DFT results

We ran r2SCAN molecular dynamics on the recoil ejection of SiF2(OH) from the surface of reconstructed a-SiO$_2$ surface with OH, further modified with 4.1 HF per nm² (kick along the outward normal to the group SiF2(OH) as a whole, which has 1 Si-O bond to the surface and whose Si lies 2.76 Å below the highest atom, 1.45 nm² cell at 0 K, one trajectory after a recoil of 15.33 eV) (remark: a learned potential made the glass) and found that its magnetic moment enclosed by the atom-centred spheres of the SiF$_2$(OH) at a simulation time of 131.8 fs is 0.27 μ_B, its magnetic moment enclosed by the atom-centred spheres of the SiF$_2$(OH) at a simulation time of 200.8 fs is 0.46 μ_B, its magnetic moment enclosed by the atom-centred spheres of the SiF$_2$(OH) at a simulation time of 271.3 fs is 0.47 μ_B, its magnetic moment enclosed by the atom-centred spheres of the SiF$_2$(OH) at a simulation time of 343.3 fs is 0.42 μ_B, its magnetic moment enclosed by the atom-centred spheres of the SiF$_2$(OH) at a simulation time of 418.3 fs is 0.46 μ_B and its magnetic moment enclosed by the atom-centred spheres of the SiF$_2$(OH) at a simulation time of 494.8 fs is 0.48 μ_B.